Computed values

tetragonal ditantalum boride (Ta2B) (No. 140) by DFT (LDA) → density of electronic states g(E) within roughly 0.2 eV on either side of the Fermi level 0.470 states/eV per atom
monoclinic Ti3Nb2V2 (No. 12) by DFT-PBEsol → density of electronic states g(E) within roughly 0.2 eV on either side of the Fermi level 1.532 states/eV per atom, Hill shear modulus 30.05 GPa, aggregate Young's modulus Y (VRH) 84.45 GPa, Poisson's ratio from the Hill-averaged bulk and shear moduli 0.405, longitudinal sound velocity vl (polycrystalline) 5.386 km s⁻¹, polycrystalline transverse sound velocity 2.151 km s⁻¹
monoclinic Y4Co2InGa3 (No. 8) by TM → density of electronic states g(E) within roughly 0.2 eV on either side of the Fermi level 0.855 states/eV per atom
hexagonal Zr2SiC (No. 194), with the lattice vectors of Nb2SiC by LAK → density of electronic states g(E) within roughly 0.2 eV on either side of the Fermi level 0.366 states/eV per atom
tetragonal LaIr2GeSi (No. 107) by rMS-RPBEl → density of electronic states g(E) within roughly 0.2 eV on either side of the Fermi level 0.353 states/eV per atom
PtAg3 (Pm-3m), +3.6% shear strain between [001] and [110] by DFT (r2SCAN) → density of electronic states g(E) within roughly 0.2 eV on either side of the Fermi level 0.244 states/eV per atom, mean magnitude of the group velocity on the Fermi surface 9.838 10⁵ m/s, energy difference ΔE with respect to the unstrained lattice 3.506 meV per atom, shear stress 2.034 GPa
trigonal NbPt2SSe5 (No. 156) by DFT (LDA) → density of electronic states g(E) within roughly 0.2 eV on either side of the Fermi level 0.300 states/eV per atom
NiRu4 (I4/mmm) by DFT (r2SCAN) → density of electronic states g(E) within roughly 0.2 eV on either side of the Fermi level 1.230 states/eV per atom
L12 AlCo3, 120° spin structure by vdW-DF2 → density of electronic states g(E) within roughly 0.2 eV on either side of the Fermi level 1.868 states/eV per atom, mean magnitude of the group velocity on the Fermi surface 1.659 10⁵ m/s, maximum atom-resolved spin moment 0.035 μ_B, E − E(parallel-spin start) 53.01 meV per Co atom
SnSb3 (R-3m) by DFT (r2SCAN) → density of electronic states g(E) within roughly 0.2 eV on either side of the Fermi level 0.286 states/eV per atom
tetragonal NbV4Au5 (No. 123) by DFT (r2SCAN) → density of electronic states g(E) within roughly 0.2 eV on either side of the Fermi level 1.071 states/eV per atom
hexagonal Hf3Ti3CoSeS (No. 174) by SG4 → density of electronic states g(E) within roughly 0.2 eV on either side of the Fermi level 0.613 states/eV per atom
orthorhombic Y2Ir2Co (No. 71), pressurized to 10 GPa by BLYP → density of electronic states g(E) within roughly 0.2 eV on either side of the Fermi level 0.992 states/eV per atom, electron spin polarization in an energy window around EF -43.88 %, maximum atom-resolved spin moment 0.900 μ_B
monoclinic NbSnS2Se2 (No. 12), +3% [010]/[001] shear strain by r²SCAN+D3(BJ) → density of electronic states g(E) within roughly 0.2 eV on either side of the Fermi level 0.419 states/eV per atom, energy difference ΔE with respect to the unstrained lattice 2.861 meV per atom, shear stress 1.296 GPa
tetragonal Ta4Os (No. 87) by HISS+SOC → density of electronic states g(E) within roughly 0.2 eV on either side of the Fermi level 0.451 states/eV per atom
Zr3TiC2Sn2 (P3m1), +3.6% uniaxial strain along [11-20] by optB86b-vdW → density of electronic states g(E) within roughly 0.2 eV on either side of the Fermi level 0.448 states/eV per atom
hexagonal CaInSn (No. 194), pressurized to 2 GPa by DFT (r2SCAN) → density of electronic states g(E) within roughly 0.2 eV on either side of the Fermi level 0.306 states/eV per atom
C15 CaPt2 (No. 227), with the lattice vectors of CaRh2 by DFT (r2SCAN) → density of electronic states g(E) within roughly 0.2 eV on either side of the Fermi level 0.666 states/eV per atom
Hf2Ge (I4/mcm), +3% uniaxial strain along [110] by r²SCAN+D3(BJ)+SOC → density of electronic states g(E) within roughly 0.2 eV on either side of the Fermi level 0.375 states/eV per atom, uniaxial stress (+ tensile, − compressive) 6.287 GPa
monoclinic MnAu3Al (No. 11) by hybrid DFT (HSE06) → density of electronic states g(E) within roughly 0.2 eV on either side of the Fermi level 0.228 states/eV per atom, electron spin polarization in an energy window around EF -16.81 %, maximum atom-resolved spin moment 4.456 μ_B
tetragonal MnFeCo4Ga2 (No. 123) by DFT (LDA) → density of electronic states g(E) within roughly 0.2 eV on either side of the Fermi level 0.406 states/eV per atom, electron spin polarization in an energy window around EF 69.86 %, Hill shear modulus 96.66 GPa, aggregate Young's modulus Y (VRH) 255.7 GPa, c11 416.7 GPa, c12 95.22 GPa
tetragonal Hf2IrPtCu2Al2 (No. 115) by DFT (r2SCAN) → density of electronic states g(E) within roughly 0.2 eV on either side of the Fermi level 0.466 states/eV per atom
cubic BaTlO3 (No. 221) by DFT (r2SCAN) → density of electronic states g(E) within roughly 0.2 eV on either side of the Fermi level 0.281 states/eV per atom, Hill shear modulus 54.89 GPa, aggregate Young's modulus Y (VRH) 141.4 GPa, c11 204.6 GPa, c12 64.30 GPa, c44 46.55 GPa
Ti3PtSi4 (Pm), +0.75% uniaxial strain along [001] by DFT (LDA) → density of electronic states g(E) within roughly 0.2 eV on either side of the Fermi level 0.624 states/eV per atom